Simulation summary

Formula; Symmetry; Theory; Enthalpy of formation [eV atom⁻¹]
VRu₃C (vanadium ruthenium carbide); No. 221; DFT (r2SCAN); 0.1
PbBiMnO4; P21; r²SCAN+U; -1.6
L10 CoNi; P4/mmm; DFT (r2SCAN); 0.0
InIr₂S₄ (indium iridium sulfide); No. 227; r²SCAN+rVV10; -0.5
Li₂MgTa₂Nb₂O₈; No. 6; DFT (r2SCAN); -2.7
CoNiSi₄ (cobalt nickel silicide); No. 166; DFT (r2SCAN); -0.4
CaMgSn; F-43m; DFT (r2SCAN); -0.6
Ba3Sc2S6; R-3c; DFT (r2SCAN); -2.4
Na₃SnBi₂ intermetallic; No. 63; r²SCAN+rVV10; -0.3
Sc₃BiSb₂ (scandium bismuth antimonide); No. 63; DFT (r2SCAN); -1.0
defect chalcopyrite manganese thiogallate; -; hybrid DFT (HSE06); -0.9
Be₂GeSiN₄; No. 4; DFT (r2SCAN); -1.1